DFT results

Zr2TaNbGe2 [P-4m2] | optB86b-vdW | mean density of states in a window of roughly ±0.2 eV centred on EF: 0.412 states/eV per atom
ReIr3 [P63/mmc, #194] | r2SCAN meta-GGA | formation enthalpy: -0.14 eV per atom